Simulation summary

Compound	Space group	System	Functional	Result
Cu2HgSnS4	I-42m	-2.4% uniaxial strain along [100], other dimensions held	r²SCAN	lowest ω_opt(Γ) (< 0 if imaginary) 41.30 cm-1
TiScMg	P4/nmm, no. 129	-	MACE-MPA-0 (machine-learned potential)	lowest ω_opt(Γ) (< 0 if imaginary) 91.49 cm-1
Sn3TeSe5	R3, no. 146	biaxial ε_∥ = +0.75%, (0001) plane	rVV10	lowest ω_opt(Γ) (< 0 if imaginary) 48.91 cm-1
NiAs-type MgS	P63/mmc	-	GGA-PBEsol	lowest ω_opt(Γ) (< 0 if imaginary) 173.3 cm-1; average lattice thermal conductivity at 300 K 9.461 W/m·K; 300 K lattice thermal conductivity (LTC) transverse to the c axis 8.924 W/m·K; phonon thermal conductivity along the c-axis at 300 K 10.53 W/m·K; orientation-averaged phonon thermal conductivity at 300 K for isotopically pure material 9.873 W/m·K
ZnCd2SeTe2	C222, no. 21	-	r²SCAN	lowest ω_opt(Γ) (< 0 if imaginary) 23.25 cm-1; average lattice thermal conductivity at 300 K 1.951 W/m·K; orientation-averaged phonon thermal conductivity at 300 K for isotopically pure material 1.968 W/m·K
Hg3BeSe2Te2	Pmm2, no. 25	-	GGA-PBEsol	lowest ω_opt(Γ) (< 0 if imaginary) 11.65 cm-1
ordered KLiSe0.5Te0.5	P4mm, no. 99	under uniaxial strain of -2.4% in the [110] direction	r²SCAN	lowest ω_opt(Γ) (< 0 if imaginary) 79.29 cm-1; ε_∞ (isotropic average) 3.942; orientationally averaged refractive index in the long-wavelength limit 1.985
Zr4S5Te3	P3m1	-	rVV10	lowest ω_opt(Γ) (< 0 if imaginary) 14.23 cm-1
In2Au2Sb	P-3m1, no. 164	under uniaxial strain of -1.5% in the [11-20] direction	PET-OMAD-S (machine-learned potential)	lowest ω_opt(Γ) (< 0 if imaginary) 51.16 cm-1
MoMg3P4	Pmn21, no. 31	under uniaxial strain of -1% in the [100] direction	GGA-PBEsol	lowest ω_opt(Γ) (< 0 if imaginary) 43.70 cm-1
SnPb3SeTe3	P4/mmm, no. 123	biaxial ε_∥ = +1%, (001) plane	LDA	lowest ω_opt(Γ) (< 0 if imaginary) -34.63 cm-1
CrBa2TeO6	Fm-3m, no. 225	-	SevenNet-l3i5 (machine-learned potential)	lowest ω_opt(Γ) (< 0 if imaginary) 109.9 cm-1
Pt2SnHfSe8	P2/m, no. 10	-	MACE-MPA-0+D3(BJ) (machine-learned potential)	lowest ω_opt(Γ) (< 0 if imaginary) -54.32 cm-1
Pt3Ru6NbTa2	C2/m, no. 12	at 8 GPa	r²SCAN	lowest ω_opt(Γ) (< 0 if imaginary) 99.66 cm-1
LaPtGe3	I4mm	+1.5% uniaxial strain along [001]	r²SCAN	lowest ω_opt(Γ) (< 0 if imaginary) 76.59 cm-1
ordered Cs0.25Rb0.25K0.5CdAs	C2/m, no. 12	[001] axis strained by +2.4%, remaining dimensions unchanged	GGA-PBEsol	lowest ω_opt(Γ) (< 0 if imaginary) 35.46 cm-1
Mg3Te2S	Cc, no. 9	biaxial ε_∥ = +1.5%, (001) plane	r²SCAN	lowest ω_opt(Γ) (< 0 if imaginary) 49.27 cm-1; ε_∞ (isotropic average) 4.695; orientationally averaged refractive index in the long-wavelength limit 2.167
Na6K3As2P	Immm, no. 71	biaxial ε_∥ = +1.5%, (010) plane	GGA-PBEsol	lowest ω_opt(Γ) (< 0 if imaginary) 39.57 cm-1
MnCo3Ga4	P4/mmm	+3% uniaxial strain along [001], other dimensions held	GGA-PBEsol	lowest ω_opt(Γ) (< 0 if imaginary) 84.73 cm-1
AlInSc4N6	C2/m, no. 12	-	r²SCAN	lowest ω_opt(Γ) (< 0 if imaginary) 148.1 cm-1; average lattice thermal conductivity at 300 K 7.877 W/m·K; orientation-averaged phonon thermal conductivity at 300 K for isotopically pure material 7.880 W/m·K
A15 Cr3Si	-	biaxial ε_∥ = -3%, (111) plane	PET-OMAD-S (machine-learned potential)	lowest ω_opt(Γ) (< 0 if imaginary) 223.6 cm-1
NbTaHf	Imma, no. 74	-	PET-MAD-S 1.6 (machine-learned potential)	lowest ω_opt(Γ) (< 0 if imaginary) 91.19 cm-1
2H-AlAgO2	-	biaxially strained by +1.5% in the (11-20) plane, cell otherwise fixed	GGA-PBEsol	lowest ω_opt(Γ) (< 0 if imaginary) 59.43 cm-1; ε_∞ (isotropic average) 6.042; orientationally averaged refractive index in the long-wavelength limit 2.458
Cu3PSe4	P-43m, no. 215	-	LDA	lowest ω_opt(Γ) (< 0 if imaginary) 67.02 cm-1
CrN2	P-6m2, no. 187	-	PET-OMat-S+D3(BJ) (machine-learned potential)	lowest ω_opt(Γ) (< 0 if imaginary) 620.1 cm-1
RbAsH2	Imm2, no. 44	-	LDA	lowest ω_opt(Γ) (< 0 if imaginary) 72.38 cm-1
Rb2SnMg2Te4	C2/m	-	GGA-PBEsol	lowest ω_opt(Γ) (< 0 if imaginary) 39.72 cm-1; ε_∞ (isotropic average) 7.222; orientationally averaged refractive index in the long-wavelength limit 2.687
RhAuF4	Cmmm, no. 65	-	r2SCAN+D3(BJ)	lowest ω_opt(Γ) (< 0 if imaginary) -106.4 cm-1
ZrPbP2O8	P-3m1, no. 164	-	GGA-PBEsol	lowest ω_opt(Γ) (< 0 if imaginary) -70.59 cm-1; ε_∞ (isotropic average) 3.694; orientationally averaged refractive index in the long-wavelength limit 1.922; optical birefringence (extraordinary minus ordinary) 0.011
ordered InP0.6Sb0.4	I-4m2, no. 119	-	PET-OMat-S (machine-learned potential)	lowest ω_opt(Γ) (< 0 if imaginary) 34.71 cm-1; average lattice thermal conductivity at 300 K 7.792 W/m·K; 300 K lattice thermal conductivity (LTC) transverse to the c axis 9.206 W/m·K; orientation-averaged phonon thermal conductivity at 300 K for isotopically pure material 7.816 W/m·K
Zr3O	R-3c, no. 167	-	BEEF-vdW	lowest ω_opt(Γ) (< 0 if imaginary) 108.9 cm-1
2H-SnS2	P-3m1	+1.5% shear strain between [0001] and [11-20]	r2SCAN+D3(BJ)	lowest ω_opt(Γ) (< 0 if imaginary) 208.1 cm-1